First-principles data

AgBC4N4 (P-43m); r2SCAN; electron effective mass 2.55 m_e
Ni12AlSb3 (nickel aluminum antimonide) (#123), at the lattice parameters of Ni12AlAs3; HSE06; density of states within about 0.4 eV of the Fermi level 0.344 states/eV per atom
TaMoC2 (P-6m2); HSEsol; density of states within about 0.2 eV of the Fermi level 0.376 states/eV per atom; mean Fermi velocity 4.624 10⁵ m/s; shear modulus (Hill average) 211.4 GPa; Young's modulus (Hill average) 531.1 GPa; elastic constant C11 618.5 GPa; elastic constant C12 246.6 GPa
wolframite-type MgWO4 (P2/c); PBEsol; electron effective mass 2.27 m_e
UBi2O6 (P-3m1), +1.5% biaxial strain in the (0001) plane; r2SCAN+D4; mean electronic relative permittivity 7.024; long-wavelength refractive index (mean over directions) 2.650; birefringence (extraordinary less ordinary index) -0.061
Pb3SnS3Se (#160); r2SCAN (remark: doubtful); hole mass (harmonic mean over directions) 0.115 m_e
Ba4Al6O12Te (#217); r2SCAN; volume 19.3 Å³/atom
CdPb4SeTe4 (#44); HSE06; theoretical band gap 1.31 eV